Calculated properties

r2SCAN predicts that In substituting for Cd in Pb2CdSn3S6 (space group P-1) (1 in 4) (remark: doubtful: it includes the strain energy of another functional's geometry) has a substitutional energy of 0.5 eV.